atomic N adsorbed on bare Ti(0001), coverage 0.84 per nm²
functional: r2SCAN+rVV10
remark: the slab's magnetism is unchecked; the slab's magnetism is probably much exaggerated
work function change upon adsorption: 0.12 eV
unsigned net spin moment of the adsorbate by Hirshfeld population analysis: 0.04 Bohr magnetons